DFT results

hydroxylated α-Al2O3(0001) surface with 15.3 bridging OH groups per nm², band of the O-H stretch of weakly hydrogen-bonded OH bonded to two Al (the higher in wavenumber of 2 such; one mode per cell) at the reacting site after the step O-SiMe3* + Al2Me6 → O-Al2Me5* + SiMe4 (earlier: SiMe3(NMe2) binds at O-H and loses NMe2 as HNMe2), 1.4 nm² supercell by r2SCAN+rVV10 (remark: not checked against measurements; the product may have lower forms) => infrared intensity (per cell, field normal to the surface) 30 km/mol
alpha-cristobalite SiO2 (101) surface carrying 4.9 × 10¹⁴ single silanols/cm², band of the rock of CH2 bonded to C and N (mixed with the rock of CH3 bonded to C; one mode per cell) at the reacting site before the step O-Hf(NEtMe)(OH)2* + H2O → O-Hf(OH)3* + HNEtMe (earlier: Hf(NEtMe)4 binds at O-H and loses NEtMe as HNEtMe, then H2O replaces the grafted group's NEtMe with OH, releasing HNEtMe (twice)), 1.6 nm² supercell by r2SCAN+rVV10 (remark: not checked against measurements) => infrared intensity (per cell, field normal to the surface) 2.5 km/mol
(0001)-oriented β-Si3N4 with 6.0 NH2 and 6.0 NH surface species per nm², band of the rock of CH3 bonded to N (mixed with the antisymmetric N-C stretch of CH3 bonded to N; the lower in wavenumber of 2 such; 10 modes per cell) at the reacting site after the step N-H* + Hf(NMe2)4 → N-Hf(NMe2)3* + HNMe2, 1.5 nm² supercell by rev-vdW-DF2 (remark: not checked against measurements; the product may have lower forms) => infrared intensity (per cell, field normal to the surface) 8.0 km/mol
pristine Ru(0001), band of the up-and-down vibration of H bonded to three Ru (one mode per cell) at the reacting site after the step SiHMe3 → SiMe3* + H*, 1.0 nm² supercell by r2SCAN+rVV10 (remark: not checked against measurements; the product may have lower forms) => infrared intensity (per cell, field normal to the surface) 0.0 km/mol
Si(100)-(2×1) with the dangling bond of each dimer atom saturated by H, band of the antisymmetric C-H stretch of CH2 bonded to two C (one mode per cell) at the reacting site after the step Si-H* + Ru(EtCp)(dmpd) → Si-Ru(EtCp)* + Hdmpd (dmpd = 2,4-dimethylpentadienyl), 1.2 nm² supercell by PBEsol (remark: not checked against measurements; the product may have lower forms; rough, from few k-points) => infrared intensity (per cell, summed over both in-plane directions) 8.2 km/mol
AlN(10-10), with one NH2 on each top Al and one H on each top N, band of the Hf-N stretch of NH bonded to Al and Hf (one mode per cell) at the reacting site after the step N-H* + N-Hf(NH2)3* → (N)2Hf(NH2)2* + NH3 (earlier: HfCl4 binds at N-H and loses Cl as HCl, then NH3 replaces the grafted group's Cl with NH2, releasing HCl (three times)), 0.9 nm² cell by rev-vdW-DF2 (remark: not checked against measurements; the product may have lower forms; less sure, as it couples to atoms that were held) => infrared intensity (per cell, field normal to the surface) 16 km/mol
amorphous InGaZnO4 with 6.9 OH per nm², band of the O-H stretch of hydrogen-bonded OH bonded to Ga and In (one mode per cell) at the reacting site before the step O-SiH3* + H2O → O-SiH2(OH)* + H2 (earlier: SiH3(NiPr2) binds at O-H and loses NiPr2 as HNiPr2), 1.2 nm² cell by PBEsol (remark: not checked against measurements; one small patch, and a learned potential made the glass; rough, from few k-points) => infrared intensity (per cell, summed over both in-plane directions) 2200 km/mol
hydroxylated m-HfO2(-111) with 2.3 terminal and 2.3 bridging OH groups per nm², band of the bend of OH bonded to two Hf (the higher in wavenumber of 2 such; one mode per cell) at the reacting site before the step O-H* + AlMe3 → O-AlMe2* + CH4, 1.3 nm² supercell by r2SCAN+rVV10 (remark: not checked against measurements) => infrared intensity (per cell, field normal to the surface) 0.4 km/mol